Computed values

Crystal & Space group & System & Method & Remark & Result \\
\hline
alpha-cristobalite SiO2 (101) surface carrying 4.9 × 10¹⁴ single silanols/cm² & - & band of the bend of OH bonded to Si (mixed with the Si-O stretch of OH bonded to Si; 2 modes per cell) at the reacting site before the step O-SiMe3* + GaMe3 → O-GaMe2* + SiMe4 (earlier: SiMe3(NMe2) binds at O-H and loses NMe2 as HNMe2), 1.6 nm² cell & r²SCAN+rVV10 & not checked against measurements & absolute IR intensity A per cell (E-field perpendicular to the surface) 240 km/mol \\
H adatom on Si-terminated tetragonal MoSi2(112) at an initial O coverage of 7.3 nm⁻² & - & 1.24 nm² cell & rev-vdW-DF2 & the surface itself rearranges; the layer rearranges into a lower form than its reference; may include a further rebuilding of the surface & shortest H-Si distance (adsorbate H, surface Si) 1.74 Å; shortest H-Mo distance (adsorbate H, surface Mo) 1.83 Å \\
the aqueous cleavage of the Si-N bond of SiF3-N(SiH3)2 (a cluster model of silicon nitride) by F⁻ & - & 4 further explicit waters, etchant at 1 mol/L, associative path & ωB97M-V/SMD//B3LYP-D4 & this method missed its lab check; no saddle was found, so a constrained structure stands in for it; in ωB97M-V/SMD it lies below a neighboring minimum, so is no barrier from that side & relative Gibbs energy of TS1 (Si-F formation, 25 °C, separated reactants taken as zero) 28.9 kJ mol⁻¹ \\
TaN & P-6m2 & Rh migration by the vacancy mechanism, on N's site, paired with a vacancy of N & r2SCAN & - & Bader charge on Rh at the saddle point -1.57 e; transition-state rhodium magnetic moment 0 Bohr magnetons; relaxation volume at the saddle point 18.0 Å3; minimum Rh-N distance at the transition state 2.23 Å; minimum Rh-Ta distance at the transition state 2.28 Å \\
the gas-phase dissociative ionization e⁻ + YH(OiPr)2 → Y(OiPr)2 + H⁺ + 2 e⁻ & - & - & r²SCAN-D4//ωB97X-D3(BJ) & not checked against measurements & thermochemical reaction threshold ΔE(0 K) 16.39 eV \\
reactant complex (RC) for the ligand-exchange reaction TaH2(CH3O)3 + BH3 → TaH3(CH3O)2 + BH2OCH3 in the gas phase & - & singlet & ωB97M-V//ωB97X-D3(BJ) & not checked against measurements & H_rel (298 K, separated reactants as zero) -171.2 kJ mol⁻¹ \\
the aqueous cleavage of the Ge-Ge bond of GeH(OH)2-GeH3 (a cluster model of germanium) by water (helped by H3PO4) & - & 3 further explicit waters, etchant at 1 mol/L, direct path with no adduct & ωB97M-V/C-PCM//B3LYP-D4 & this method missed its lab check & Gibbs free energy of the reactant complex relative to the separated reactants at 25 °C 8.3 kJ mol⁻¹; free energy of the first transition state (Ge–O bond formation, Ge–Ge bond breaking and hydrogen transfer) with respect to the isolated reactants at 25 °C 152.1 kJ mol⁻¹; free energy at 25 °C of the bond-cleaved intermediate with a new group on the centre, relative to the isolated reactants 154.0 kJ mol⁻¹; relative Gibbs energy of TS2 (2 H transfers, 25 °C, separated reactants = 0) 147.9 kJ mol⁻¹; ΔG(separated reactants → product complex) at 25 °C 11.5 kJ mol⁻¹ \\
loss of one H atom from adsorbed CH2NH2 to the Si/Ti-terminated Ti5Si3(0001) surface, leaving CHNH2* and H* & - & - & rev-vdW-DF2 & the program warned about an electronic state; the barrier may be too low, as DFT didn't follow the whole path & d(C–H) at the transition state for the bond being cleaved 1.96 Å; magnitude of the imaginary vibrational wavenumber at the saddle point, slab kept rigid 462 1/cm; transition-state net Bader charge of the adsorbate -1.09 e; ZPE correction to Ea,fwd -0.18 eV \\
gas-phase protolysis Ni(tmeda)Cl2 + H2O2 → Ni(tmeda)(OOH)Cl + HCl & - & tmeda: tetramethylethylenediamine & ωB97M-V//ωB97X-D3(BJ) & this method missed its lab check on transition metals' reaction enthalpies & enthalpy change of the reaction at 298 K 72.4 kJ mol⁻¹; molar Gibbs energy change on reaction at 100 °C and a pressure of 1 bar 79.0 kJ mol⁻¹; molar Gibbs energy change on reaction at 200 °C and a pressure of 1 bar 80.7 kJ mol⁻¹; molar Gibbs energy change on reaction at 300 °C and a pressure of 1 bar 82.3 kJ mol⁻¹; molar Gibbs energy change on reaction at 400 °C and a pressure of 1 bar 83.8 kJ mol⁻¹ \\
hydroxylated monoclinic HfO2(-111), with 2.3 terminal OH and 2.3 bridging OH per nm² & - & F atom (bonded to Hf of the surface) of reacted SF4 (split into F3S (on O) and F (on Hf)), coverage 0.76 per nm² & HSE06 ΔSCF on r²SCAN+rVV10 geometries & not checked against measurements; other products may be lower & EB(F 1s) minus mean EB of the 4 F bonded to S in gaseous SF4 -5.18 eV \\
alpha-Al2O3 & R-3c & Hf-Y pair (Hf_{Al}–Y_{Al}), in its lowest form at each charge & HSE06 & the supercell may bias an open shell's anisotropy; not checked against measurements & algebraically smallest eigenvalue of Pij, the elastic dipole tensor, in the 0 charge state (positive if the crystal expands) 29.2 eV; middle principal value of the elastic dipole tensor Pij at q = 0 (positive = expands the crystal) 46.6 eV; elastic dipole tensor, max. principal value (q = 0, > 0 for expansion) 46.6 eV \\
m-ZrO2 & - & substitutional N on the O site, on the O site with 3 Zr neighbours at a mean 2.09 Å, net spin 1 μB at charge +2 and 0 μB at charge +1, in a metastable form at charge +2 & r²SCAN + one-dimensional multiphonon theory with HSE06 coupling & one charge is never the lowest (negative U); the host also self-traps holes; such values missed their lab check badly, and real capture can be far faster & direct multiphonon hole capture cross-section at room temperature, charge state +1 1.8e-17 cm² \\
glassy Y2Si2O7 & - & one Ne atom & rev-vdW-DF2 on r²SCAN+rVV10 geometries & not checked against measurements; a learned potential made the glass & solution energy E_sol at the lowest-energy site (gas-phase reference, negative = bound, median over 5 simulation cells) 0.13 eV \\
amorphous gallium zinc oxide with an atomic Ga:Zn ratio of 1:2 & - & O atom (neighbours Ga at 1.85 Å (which has 4 O), Ga at 1.90 Å (4 O), Zn at 1.94 Å (4 O); 2.88 Å from the defect) at an O vacancy (charge +2; the missing O was bonded to 1 Ga and 3 Zn; nearest metals Zn at 2.1 Å, Ga at 2.3 Å, Zn at 2.5 Å, Zn at 2.7 Å and Zn at 2.9 Å) & r²SCAN with half a core hole & such values missed their lab check; a learned potential made the glass; includes a lasting rearrangement of the glass & O K-edge absorption onset shift relative to the same atom without the defect 0.11 eV; O K-edge XANES centroid shift (same atom, with defect minus without) -0.20 eV \\
fluorine impurity at the (10-13)[1-210] symmetric tilt boundary in hexagonal close-packed ruthenium & - & one solute atom per 0.67 nm² & r2SCAN & this method missed its lab check & solute segregation energy to the lowest-energy site from a substitutional site in bulk Ru (negative if bound) -1.56 eV \\
gaseous GaBr3(thf) & - & name: tribromo(tetrahydrofuran)gallium & binary-encounter-Bethe (BEB) theory on G0W0 levels//ωB97X-D3(BJ) & not checked against measurements & total electron-impact ionization cross section at 100 eV 26.3 Å²; total electron-impact ionization cross section at 200 eV 20.7 Å²; total electron-impact ionization cross section at 500 eV 12.2 Å²; total electron-impact ionization cross section at 1000 eV 7.45 Å² \\
the third intermediate in the aqueous cleavage of the Zr-O bond of ZrF3-OSi(OH)3 (a cluster model of a silicate of Zr) by HF2⁻ & - & 3 further explicit waters, etchant at 1 mol/L, a path on which the metal first binds the new group; at this point: with the bond whole and a new group other than water on the metal & B3LYP-D4/C-PCM & - & Zr–O_LG distance (LG: leaving group) 2.300 Å \\
ordered Hf0.5Zr0.5O2 & Pc & substitutional Mn on the Hf site, polar orthorhombic phase, Hf and Zr in alternate (001) planes, charge -2, spin 5/2, about C1 symmetry, nucleus: O with 2 Zr at 1.97 to 2.07 Å and 1 Mn at 2.21 Å, 2.21 Å from the atom with the most spin, mean of 2 alike & DD-PBE0 on HSE06 geometries & - & ¹⁷O A_iso -6.97 MHz; anisotropic part b of the ¹⁷O hyperfine interaction (A∥ = a_iso + 2b) -1.10 MHz; site spin magnetisation (Voronoi-cell integration) 0.042 electrons \\
W & Pm-3n & bound vacancy–iodine pair, the lowest of the inequivalent W sites, vacancies in equilibrium, under 1 bar each of HI and H2, if no compound forms & PBEsol on rescaled r²SCAN geometries & not checked against measurements & log₁₀ ceq (dissolved I atoms per host atom, T = 100 °C) -64.7; log₁₀ ceq (dissolved I atoms per host atom, T = 400 °C) -38.2; log₁₀ ceq (dissolved I atoms per host atom, T = 800 °C) -25.8 \\
Al(EtCp)Cl2 adsorbed on Al-terminated Ni2Al3(10-11) & - & - & rev-vdW-DF2 & this method missed its lab check & adsorption energy ΔE_ads (exothermic negative) -2.52 eV; ΔE_form (ref. Al(s), CH4(g), HCl(g), H2(g)) 2.20 eV \\
pre-reaction complex of the gas-phase protolysis WBr5 + CH3CH(CH3)OH → W(CH3CH(CH3)O)Br4 + HBr & - & doublet & r²SCAN-D4//ωB97X-D3(BJ) & not checked against measurements; strong spin-orbit coupling is left out & H_rel (298 K, separated reactants as zero) -78.7 kJ mol⁻¹ \\
an antiparallel bilayer of CdI2-type ZnBr2 sliding from AbC AcB to AbC BaC stacking & - & sites lettered from the bottom, anions in capitals & optB86b-vdW & not checked against measurements; sensitive to the choice of valence shells & interlayer binding energy Eb 16.89 meV/Å^2; interlayer slip barrier 11.64 meV per unit cell; interlayer slip barrier per unit interface area 0.964 meV/Å^2; theoretical shear strength for interlayer slip 223 MPa \\
gas-phase dissociative ionization e⁻ + Y(OEt)3 → Y(OEt)2 + OEt⁺ (rearranged) + 2 e⁻ & - & - & ωB97M-V//ωB97X-D3(BJ) & not checked against measurements & thermochemical reaction threshold ΔE(0 K) 11.00 eV \\
hydroxylated wurtzite ZnO(10-10) with 3.0 terminal OH, 3.0 bridging OH and 3.0 H2O per nm² & - & C atom (in C5H7O2; bonded to 3 H and C; one of 2 alike) of reacted acetylacetone (enol) (split into C5H7O2 (on Zn) and H (on O)), coverage 0.75 per nm² & HSE06 ΔSCF on r²SCAN+rVV10 geometries & not checked against measurements; other products may be lower & core-level shift of C 1s with respect to the C bonded to 3 H and C in gaseous acetylacetone, averaged over 2 such atoms -0.98 eV \\